Within rVV10, a 2D sheet of CoAlCl6 (No. 5) (2 monolayers) is found to have an ionisation energy of 7.04 eV. Within HSE06 hybrid DFT, a neutral Pd-on-Ag antisite in SrPdAg4 (No. 216) (24-site supercell) is found to have a density of states within about 0.4 eV of the Fermi energy of 0.240 states/eV per atom. Within r2SCAN meta-GGA, a (1 0 0) slab of NbCoP (No. 62) (d_slab = 12.1 Å) is found to have a work function φ of 4.74 eV. Within rVV10, a neutral Cd-on-Sn antisite (site 2 of 3) in CdSn3O4 (No. 11) (32-site supercell) is found to have a calculated largest energy gap near the Fermi level of 0.564 eV and a calculated E_LUMO − E_HOMO of 0.564 eV. Within PBEsol+DMFT, Al substituting for Zn in Y2Co2Zn (No. 127) (1/6 substitution) is found to have a largest long-lived d-shell local moment in the paramagnetic state of 0.332 Bohr magnetons and a maximum short-time (τ = 0) d-shell moment of 1.454 Bohr magnetons. Within HISS, a (1 0 0) slab of LaPt2Ge (No. 62) (d_slab = 3.8 Å) (remark: doubtful: it includes the strain energy of another functional's geometry) is found to have a surface energy of 1.30 J m-2. A (1 1 0) slab of RbAuC2 (No. 123) (d_slab = 6.3 Å) was studied in HSE12+SOC, where its E_vac − E_CBM equals 2.09 eV. BeZnCd4Te6 (Cm) was studied in r2SCAN meta-GGA, where its effective mass of electrons equals 0.12 m_e. Within HSE06 hybrid DFT, a neutral Ni-on-Se antisite (next to 2 Ni and 2 Pd) in Pd2NiSe4 (Imma) (28-atom cell) is found to have a density of states within about 0.4 eV of the Fermi energy of 0.332 states/eV per atom. ordered Hf0.8Zr0.2SSe (No. 8) was studied in mBEEF, where its hole effective mass m_h* harmonically averaged over directions equals 0.340 m_e. Within r2SCAN meta-GGA, CsLiCu2Br4 (I222) is found to have a hole effective mass m_h* harmonically averaged over directions of 1.749 m_e. Within r2SCAN meta-GGA, Co4CuAg5Al4 (P-1) is found to have an average distance from Cu to its 12 nearest neighbors of 2.816 Å.